Formula	Symmetry	Theory	Calculated band gap [eV]
Au$_2$NaKO$_4$	No. 10	HSE06	2.91